First-principles data

We ran DFT-r2SCAN on Li₄Ba₃As₄ (Immm) and found that its single-crystal elastic constant C44 is 17.3 GPa, its single-crystal elastic constant C55 is 33.2 GPa and its single-crystal elastic constant C66 is 35.9 GPa. When Fe2TiGe (P4/mmm) is calculated with DFT-r2SCAN, the interband ε_2 at 0.5 eV is 34, the interband ε_2 at 0.75 eV is 49, the interband ε_2 at 1 eV is 42, the interband ε_2 at 1.25 eV is 32, the interband ε_2 at 1.5 eV is 27 and the interband ε_2 at 2 eV is 21. We ran DFT-r2SCAN on Lu₂CuB₄O₁₀ (P2₁/c) and found that its single-crystal elastic constant C46 is 3.4 GPa. We ran r2SCAN+U on Sr₂NiRhO₅ (Cc) and found that its density-of-states mass of conduction electrons is 6.3 m_0, its effective density of states in the conduction band at 300 K is 4e+20 cm⁻³, its energy offset of the next same-spin conduction band is 1.25 eV, its hole mass is 3.8 m_0, its m_dh* is 8.4 m_0 and its effective valence band density of states (300 K) is 6.1e+20 cm⁻³. When CmPd₃ (Pm3̄m) is calculated with DFT-r2SCAN, the formation energy is -0.83 eV per atom. We ran DFT-HSE06 on Ra₂GdAmO₆ (Fm3̄m) and found that its theoretical smallest direct band-gap energy E_g,dir is 3.29 eV. We ran DFT-r2SCAN on Fe3Co5 (P4/mmm) and found that its worst-axis ρ_0λ is 7.75 ×10⁻¹⁶ Ω m² and its spin polarization of the current is 66 %. When CaNbF₇ (P2₁/m) is calculated with r2SCAN shifted to the HSE06 gap, the n_∞ is 1.61, the ε_inf is 2.60, the refractive index at 589 nm is 1.63, the optical birefringence (λ → ∞) is 0.013, the birefringence at a wavelength of 589 nm is 0.014 and the reciprocal dispersive power is 62.